r2SCAN meta-GGA gives a (0001)-oriented surface of rhombohedral Pd<sub>3</sub>Pt<sub>2</sub>Y in #166 (14.0 Å film) a specific surface energy of 1.53 J m-2. MACE-MPA-0 (machine-learned potential) predicts that trigonal Cl<sub>6</sub>CsMnV in #149 has a G<sub>Hill</sub> of 6.88 GPa, a polycrystalline Young's modulus (Hill) of 18.14 GPa, a C<sub>11</sub> of 37.69 GPa, a C<sub>12</sub> of 17.16 GPa, a C<sub>13</sub> of 7.61 GPa and a C<sub>33</sub> of 20.11 GPa.